PtSn in P63/mmc, on the lattice of TiSn by WC => density of states within about 0.2 eV of the Fermi level 0.414 states/eV per atom, mean Fermi velocity 8.761 10⁵ m/s
monoclinic ordered SbSeBr$_{0.75}$Cl$_{0.25}$ in Cm by r2SCAN+D3(BJ) => mean electron mass 0.35 m_e